Ga2O3 in the amorphous state, Ga atom (bonded to 6 O; 2.54 Å from the defect) at interstitial H (charge +1; as a hydroxyl; nearest metals Ga at 2.5 Å, Ga at 2.5 Å, Ga at 2.6 Å, Ga at 2.8 Å and Ga at 2.8 Å) by r2SCAN (remark: not checked against measurements; a learned potential made the glass; without the cell's charged background, about 0.2 eV higher per unit of positive charge; with the core hole its sign may differ) -> Ga 1s XPS binding energy shift (initial-state approximation) referenced to the mean of all Ga sites in the defect-free film -0.29 eV, initial-state Ga 1s core-level shift (CLS) from the same atom's binding energy in the pristine structure 0.12 eV
amorphous oxide of Ga and Zn in the atomic ratio 1:1, Ga atom (bonded to 4 O; 3.91 Å from the defect) at an O vacancy holding one H (charge +1; as H on metal; the missing O was bonded to 2 Ga and 1 Zn; nearest metals Ga at 1.8 Å, Zn at 2.0 Å, Ga at 3.1 Å, Ga at 3.5 Å and Zn at 3.6 Å) by r2SCAN (remark: not checked against measurements; a learned potential made the glass; without the cell's charged background, about 0.2 eV higher per unit of positive charge; with the core hole its sign may differ) -> Ga 1s XPS binding energy shift (initial-state approximation) referenced to the mean of all Ga sites in the defect-free film 0.13 eV, initial-state Ga 1s core-level shift (CLS) from the same atom's binding energy in the pristine structure 0.09 eV
amorphous In-Ga oxide (In:Ga = 2:1), Ga atom (bonded to 5 O; to 4 O without the defect; 3.77 Å from the defect) at interstitial H (charge -1; as H on metal; nearest metals Ga at 1.5 Å, In at 2.5 Å, Ga at 2.6 Å, Ga at 3.1 Å and In at 3.4 Å) by r2SCAN (remark: not checked against measurements; a learned potential made the glass; usually not the lowest form at this charge; includes a lasting rearrangement of the glass; without the cell's charged background, about 0.2 eV higher per unit of positive charge; with the core hole its sign may differ) -> Ga 1s XPS binding energy shift (initial-state approximation) referenced to the mean of all Ga sites in the defect-free film 0.23 eV, initial-state Ga 1s core-level shift (CLS) from the same atom's binding energy in the pristine structure 0.01 eV
In-Ga-Zn oxide (amorphous, 1:4:1 metal atomic ratio), Ga atom (bonded to 4 O; 3.24 Å from the defect) at interstitial H (charge -1; as H on metal; nearest metals Ga at 1.6 Å, Zn at 1.8 Å, Ga at 2.8 Å, Ga at 2.9 Å and In at 3.1 Å) by r2SCAN (remark: not checked against measurements; a learned potential made the glass; usually not the lowest form at this charge; includes a lasting rearrangement of the glass; without the cell's charged background, about 0.2 eV higher per unit of positive charge; with the core hole its sign may differ) -> Ga 1s XPS binding energy shift (initial-state approximation) referenced to the mean of all Ga sites in the defect-free film 0.06 eV, initial-state Ga 1s core-level shift (CLS) from the same atom's binding energy in the pristine structure -0.06 eV